First-principles data

| Formula | Case | Method | Remark | Result |
|---|---|---|---|---|
| adsorbate-free GaN(101̄0) | ordered monolayer of the carboxylic acid C8H8O2 (R-COOH → RCOO* + H*, R = benzyl, H* on a surface anion), surface density 2.43 molecules per nm², 2 in each cell | rev-vdW-DF2 | this kind of calculation missed its lab check; such changes were mostly too negative | work function change upon coating (vacuum level shift, no band bending) -1.26 eV |
| hydroxylated m-HfO₂(1̄11), 2.3 terminal OH nm⁻² and 2.3 bridging OH nm⁻² | ordered monolayer of the silanetriol C4H12O3Si (O-H* + R-Si(OH)3 → O-Si(OH)2R* + H2O, R = butyl), surface density 2.29 molecules per nm², 1 in each cell | BEEF-vdW on rev-vdW-DF2 geometries | this kind of calculation missed its lab check; such changes were mostly too negative; the silanes aren't cross-linked; protons moved, so the layer isn't quite the equation's product; includes a rearrangement of the surface | work function change upon coating (vacuum level shift, no band bending) -1.26 eV |
| bare Ni(111) | ordered monolayer of the carboxylic acid C12H24O2 (R-COOH → RCOO* + ½ H2, R = undecyl), 3.85 molecules per nm², 1 per cell | BEEF-vdW on rev-vdW-DF2 geometries | this kind of calculation missed its lab check; such changes were mostly too negative | work function shift ΔΦ on coating -1.08 eV |
| bare wurtzite ZnO(10-10) | ordered monolayer of the phosphonic acid C10H6F17O3P (R-PO(OH)2 → RPO3H* + H*, R = 1H,1H,2H,2H-perfluorodecyl, H* on a surface anion), 1.99 molecules per nm², 1 per cell | rev-vdW-DF2 | this kind of calculation missed its lab check; such changes were mostly too negative | work function change upon coating (vacuum level shift, no band bending) 0.47 eV |
| clean Pt(111) | ordered monolayer of the amine C10H6F17N (R-NH2 → RNH2*, R = 1H,1H,2H,2H-perfluorodecyl), surface density 3 molecules per nm², 1 in each cell | r2SCAN+rVV10 on rev-vdW-DF2 geometries | this kind of calculation missed its lab check; such changes were mostly too negative | work function shift ΔΦ on coating -1.35 eV |
| clean Ag(111) | ordered monolayer of the thiol C11H25NS (R-SH → RS* + ½ H2, R = 11-aminoundecyl), surface density 5.56 molecules per nm², 2 in each cell | optB88-vdW on rev-vdW-DF2 geometries | this kind of calculation missed its lab check; without the metal adatoms that real thiolates bind; such changes were mostly too negative; noisy by about 0.05 eV | work function shift ΔΦ on coating -1.23 eV |
| bare Mo(110) | ordered monolayer of the phosphonic acid C11H25O3P (R-PO(OH)2 → RPO3H* + ½ H2, R = undecyl), 3.58 molecules per nm², 1 per cell | BEEF-vdW on rev-vdW-DF2 geometries | this kind of calculation missed its lab check; such changes were mostly too negative | work function shift ΔΦ on coating -1.53 eV |
| bare tetragonal SrTiO3(001), SrO-ended | ordered monolayer of the phosphonic acid C4H11O3P (R-PO(OH)2 → RPO3H* + H*, R = butyl, H* on a surface anion), surface density 3.3 molecules per nm², 1 in each cell | r2SCAN+rVV10 on rev-vdW-DF2 geometries | this kind of calculation missed its lab check; such changes were mostly too negative; protons moved, so the layer isn't quite the equation's product | work function change upon coating (vacuum level shift, no band bending) 2.94 eV |
| adsorbate-free TiC(100) | ordered monolayer of the amine C8H19N (R-NH2 → RNH2*, R = octyl), surface density 4.29 molecules per nm², 2 in each cell | rev-vdW-DF2 | this kind of calculation missed its lab check; such changes were mostly too negative | work function shift ΔΦ on coating -2.17 eV |
| clean Au(111) | ordered monolayer of the phosphonic acid C18H39O3P (R-PO(OH)2 → RPO3* + H2, R = octadecyl), surface density 3.43 molecules per nm², 1 in each cell | rev-vdW-DF2 | this kind of calculation missed its lab check; such changes were mostly too negative; without the herringbone reconstruction | work function shift ΔΦ on coating -0.09 eV |
| fully OH-capped 4H-SiC(0001) surface, one OH per topmost Si | ordered monolayer of the aminosilane C10H17NSi (O-H* + R-SiMe2(NMe2) → O-SiMe2R* + HNMe2, R = phenyl), surface density 2.04 molecules per nm², 1 in each cell | r2SCAN+rVV10 on rev-vdW-DF2 geometries | this kind of calculation missed its lab check; on the hexagonally stacked one of this polytype's two terraces; such changes were mostly too negative; the uncoated slab has two close forms, which differ in work function; the reference surface relaxed to a lower form | work function change upon coating (vacuum level shift, no band bending) -0.34 eV |
| ZrO₂(1̄11) (monoclinic), hydroxylated, 4.5 bridging OH·nm⁻² | ordered monolayer of the silanetriol C4H12O3Si (O-H* + R-Si(OH)3 → O-Si(OH)2R* + H2O, R = butyl), surface density 4.51 molecules per nm², 2 in each cell | rev-vdW-DF2 | this kind of calculation missed its lab check; such changes were mostly too negative; the silanes aren't cross-linked; includes a rearrangement of the surface | work function change upon coating (vacuum level shift, no band bending) -0.05 eV |